At the r²SCAN level, Pt_Au in Au2Nb3 (space group I4/mmm, No. 139) (1/10 substitution) shows a density of states within about 0.4 eV of the Fermi energy of 0.650 states/eV per atom.
According to LDA, neutral V_Zr (3-fold site) in InZr4N3 (space group P63/mmc, No. 194) (48-atom supercell) has a density of states within about 0.4 eV of the Fermi energy of 0.333 states/eV per atom.
According to r²SCAN, Zn2AuBaGe (space group I4mm, No. 107) has a density of states within about 0.4 eV of the Fermi energy of 0.360 states/eV per atom.
At the LDA level, neutral O_i in Pt3SnSSe7 (space group P3m1, No. 156) (48-atom supercell) shows a density of states within about 0.4 eV of the Fermi energy of 0.188 states/eV per atom.
According to mTASK, Cu4Ti (space group I4/m, No. 87) has a density of states within about 0.4 eV of the Fermi energy of 0.466 states/eV per atom.
According to PBEsol, Sn_Ga in L21 GaCo2Nb (1/8 substitution) has a density of states within about 0.4 eV of the Fermi energy of 0.551 states/eV per atom, a spin polarization near EF of -11.21 %, a net spin magnetic moment per cell of 16.87 μ_B and a largest on-site spin moment of 1.061 μ_B.
According to r²SCAN, Sc substituting for Nb in NbW5Mo2 (space group I4/mmm) (1 in 4) has a density of states within about 0.4 eV of the Fermi energy of 0.421 states/eV per atom.
At the LDA level, Zn_Ga (10-fold site) in Ga4Ag6Ca (space group P-6m2, No. 187) (Zn doping level: 25%) shows a density of states within about 0.4 eV of the Fermi energy of 0.348 states/eV per atom.
According to HSEsol, neutral V_Mg in In4La3Mg2 (space group C2/m, No. 12) (36-atom supercell) has a density of states within about 0.4 eV of the Fermi energy of 0.509 states/eV per atom.
According to SOGGA11, neutral Pd_Ti in CuPdRhTi (space group Pmmm, No. 47) (32-atom supercell) has a density of states within about 0.4 eV of the Fermi energy of 0.412 states/eV per atom.
At the HISS level, a neutral F vacancy (site 3 of 5) in Pd2F5 (space group P-1) (28-atom cell) (remark: doubtful: the result may owe much to the strain of another method's geometry) shows a density of states within about 0.4 eV of the Fermi energy of 0.154 states/eV per atom.
According to r²SCAN, Sc_Ba in cubic perovskite MoBaO3 (Sc doping level: 14.3%) (remark: doubtful: the cell's symmetry or starting geometry may have kept it from a lower structure) has a density of states within about 0.4 eV of the Fermi energy of 0.494 states/eV per atom.
At the HSE06 level, Sn_Pt in L11 CuPt (space group R-3m, No. 166) (Sn doping level: 12.5%) shows a density of states within about 0.4 eV of the Fermi energy of 0.263 states/eV per atom.
According to HISS, Ga_Sn in Sn2TaS4Se2 (space group P-3m1, No. 164) (1/8 substitution) has a density of states within about 0.4 eV of the Fermi energy of 0.240 states/eV per atom.
At the r2SCAN+SOC level, Cu_Ag in In5Ag2Ca (space group Immm, No. 71) (1/6 substitution) shows a density of states within about 0.4 eV of the Fermi energy of 0.294 states/eV per atom.
According to r2SCAN+D3(BJ), Mo3ZrS5Te3 (space group P3m1, No. 156) has a density of states within about 0.4 eV of the Fermi energy of 0.203 states/eV per atom, a spin polarization near EF of 27.58 % and a largest on-site spin moment of 0.331 μ_B.